Simulation summary

Task: estimate the hybrid DFT (HSE06) result for Ti₈MgCa₇O₂₄ (I-4m2).
Answer: magnetic moment per atom 0.00 μB per atom

Task: estimate the r2SCANh result for Hg₈Mg₇CuO₁₆ (C2/m).
Answer: calculated bandgap energy 1.99 eV

Task: estimate the DFT-PBEsol result for a (20-1)-oriented Sn₃AgSr₃ surface (C2/m).
Answer: WF 2.69 eV

Q: What does DFT (r2SCAN) give for Pd₅Ni (P4/mmm)?
A: The heat of formation is -0.01 eV per atom.

Q: What does DFT (r2SCAN) give for AuBi₁₅Lu₁₆O₄₈ (P1) (nonmagnetic calculation)?
A: The density is 9.46 g/cm3 and the cohesion energy is 5.52 eV per atom.

Q: What does DFT (r2SCAN) give for CdBi₈Ca₈K₇Cl₄₈ (P-3) (remark: the magnetic order is undecided)?
A: The maximum atomic magnetic moment μ_max is 0.41 Bohr magnetons, the magnetic polarization J is 0.01 T and the energy of the lowest non-ferromagnetic order relative to the ferromagnetic state is 0.0 meV per magnetic atom.

Task: estimate the RPBE result for a (20-1)-oriented Pd₁₆B₃ surface (C2/c).
Answer: WF 4.47 eV

Q: What does PET-MAD, by classical dynamics at 300 K give for YPd2Si2 (I4/mmm) (temperature: 1200)?
A: The α_L(300 K) from MD with a universal MLIP is 13.6 ppm/°C.

Task: estimate the HSE06+D3 result for Ag2ZnSiTe4 (I-4).
Answer: heat of formation -0.20 eV per atom

Task: estimate the r2SCAN+rVV10 result for La₂Ba₂Se₅ (Cmce).
Answer: heat of formation -2.38 eV per atom

Q: What does r2SCAN+rVV10 give for a (131)-oriented LiB₆C surface (Amm2) (remark: may be polar)?
A: The surface formation energy is 3.34 J/m2.

Task: estimate the DFT (r2SCAN) result for Be₁₇Nb₂ (R-3m).
Answer: density 3.35 g/cm3, energy relative to the most stable decomposition products -34 meV atom⁻¹, cohesion energy 4.29 eV per atom and D(E_F) 0.20 per eV per atom
When it is measured, the density is 3.23 g/cm³ (hR19).

Task: estimate the rev-vdW-DF2 result for a (001)-oriented TiTe₃ surface (P2₁/m).
Answer: WF 4.91 eV

Task: estimate the DFT (r2SCAN) result for Sc₂GeTe (R3m) (nonmagnetic calculation).
Answer: density 5.10 g/cm3, cohesion energy 4.66 eV per atom and D(E_F) 0.158 per eV per atom

Task: estimate the DFT (r2SCAN) result for interstitial As in TaW3 (Fm-3m).
Answer: binding energy (BE) of one additional As atom -6.85 eV, partial atomic volume of a single added As atom 25.6 Å^3 and change in total magnetization of the cell upon insertion of one As atom 0.00 Bohr magnetons

Q: What does DFT (r2SCAN) give for Bi₂SnSr₂ (Immm)?
A: The mean atomic volume is 34.8 Å³/atom.

Q: What does r2SCAN+rVV10 give for Bi₂SeS₂ (Pnma)?
A: The magnetic moment per atom is 0.00 μB per atom.

Task: estimate the DFT (r2SCAN) result for Bi₁₅Gd₁₆PO₄₈ (R3).
Answer: calculated bandgap energy 2.81 eV

Task: estimate the the study of a defect (r2SCAN, against HSE06's band edges) result for As on Se's site in Bi4O4Se3 (Amm2).
Answer: formation energy of the defect on its preferred site (Fermi level at midgap, most favourable chemical potentials) 2.25 eV

Task: estimate the RPBE result for the (111) surface of L12 Ni3Sn (Pm-3m).
Answer: adsorption energy of atomic hydrogen at the GGA-RPBE level -0.71 eV, energy of adsorption of OH (GGA-RPBE) 0.18 eV and RPBE adsorption energy difference ΔE_H − ΔE_OH -0.89 eV

Task: estimate the DFT (r2SCAN) result for a (130)-oriented InZn₂Th₂ surface (Cmmm).
Answer: surface formation energy 1.29 J/m2

Task: estimate the RPA, on RPBE's structures result for a (0001)-oriented AgNi₃CaB surface (P6/mmm) (remark: relaxed again to a volume 8% larger than its try's).
Answer: RPA adsorption energy of CO -1.44 eV

Q: What does r2SCAN+rVV10 give for Zr₃Te₂ (I4/mmm)?
A: The bulk modulus B is 53 GPa.

Task: estimate the the study of a defect (r2SCAN, against HSE06's band edges) result for Ta on Mo's site in BaMo3O10 (P21/c).
Answer: E_form (mid-gap Fermi level, growth conditions favoring the defect) 2.07 eV

Task: estimate the DFT (r2SCAN) result for In3VO6 (Ia-3).
Answer: heat of formation -2.01 eV per atom

Task: estimate the r2SCAN+rVV10 result for CdBi2 (Pnnm).
Answer: density 9.63 g/cm3, energy relative to the most stable decomposition products 77 meV atom⁻¹, cohesion energy 2.06 eV per atom and D(E_F) 0.47 per eV per atom

Q: What does r2SCAN+U+rVV10 give for CrSmTeO₆ (P-31c) (remark: 4f levels left out)?
A: The calculated bandgap energy is 3.18 eV.

Q: What does DFT (r2SCAN) give for a (010)-oriented NaAsS₂ surface (P2₁/c)?
A: The surface formation energy is 0.13 J/m2.

Task: estimate the hybrid DFT (HSE06) result for MgNa₂GeO₄ (Pc).
Answer: calculated bandgap energy 5.16 eV

Task: estimate the the study of doping limits (r2SCAN, against HSE06's band edges) result for MgLiBO₃ (C2/c).
Answer: p-type Fermi level limit above E_v 1.73 eV and E_C − E_F at the n-type doping limit 2.00 eV

Q: What does BEEF-vdW, on RPBE's structures give for the (0001) surface of AuZn3 (P63/mmc) (remark: relaxed again to a volume 8% larger than its try's)?
A: The OH adsorption energy (BEEF-vdW) is -0.39 eV, the E_ads(Cl) from BEEF-vdW is -0.93 eV and the difference in adsorption energies (Cl minus OH) at the BEEF-vdW level is -0.54 eV.

Task: estimate the r2SCAN+rVV10 result for Bi₂InSr (P4/nmm).
Answer: heat of formation -0.48 eV per atom